First-principles data

We ran mBEEF on Hg2STe (space group I-42d, No. 122) and found that its calculated bandgap is 0.00 eV.
We ran hybrid DFT (HSE06) on AlPd3 (101) (space group I4/mcm, No. 140) (slab thickness = 6.7 Å) and found that its N(E) within ~0.2 eV of E_F is 0.206 states/eV per atom.